Computed values

PBEsol ΔSCF on r2SCAN+rVV10 geometries predicts that a C atom (in C6H17HfN2O; bonded to 3 H and N; one of 2 alike) of the adsorbed product of the step O-Hf(NEtMe)3* + H2O → O-Hf(NEtMe)2(OH)* + HNEtMe (earlier: Hf(NEtMe)4 binds at O-H and loses NEtMe as HNEtMe) on hydroxylated (-111) surface of monoclinic HfO2 with 2.3 terminal and 2.3 bridging OH groups per nm² (at a coverage of 0.76/nm²) (remark: not checked against measurements; the product may have lower forms) has a core-level C 1s binding-energy shift (relative to C bonded to 3 H and N in gaseous Hf(NEtMe)4) of 0.01 eV.
PBEsol ΔSCF on r2SCAN+rVV10 geometries predicts that a C atom (bonded to 2 H and 2 C; one of 2 alike) of intact adsorbed BuNH2 on H-covered Ru(0001) (θ = 1 ML, fcc sites) (at a coverage of 0.99/nm²) (remark: not checked against measurements; the hole is probably overscreened in this small cell) has a core-level C 1s binding-energy shift (relative to C bonded to 2 H and 2 C in gaseous BuNH2, 1.52 and 1.53 Å from its heavy neighbours, after adding the adsorbate-free surface's work function) of -0.59 eV.
r2SCAN ΔSCF on r2SCAN+rVV10 geometries gives a C atom (in C6H18N3Sn; bonded to 3 H and N; one of 6 alike) of reacted Sn(NMe2)4 (split into C6H18N3Sn (on Si) and C2H6N (on Si)) on Si(100)-(2×1), with one H on each dimer atom (coverage 0.85 per nm²) (remark: not checked against measurements; other products may be lower) a core-level C 1s binding-energy shift (relative to C bonded to 3 H and N in gaseous Sn(NMe2)4) of -0.90 eV, an initial-state part of the C 1s shift (relative to C bonded to 3 H and N in gaseous Sn(NMe2)4) of 0.26 eV and a final-state (screening) part of the C 1s shift (relative to C bonded to 3 H and N in gaseous Sn(NMe2)4) of -1.16 eV.
RPBE ΔSCF on r2SCAN+rVV10 geometries predicts that a C atom (bonded to 3 H and Al; one of 2 alike) of intact adsorbed AlHMe2 on bare Cu(111) (coverage 1.14 per nm²) (remark: not checked against measurements) has a core-level C 1s binding-energy shift (relative to C bonded to 3 H and Al in gaseous AlHMe2, after adding the adsorbate-free surface's work function) of -2.08 eV.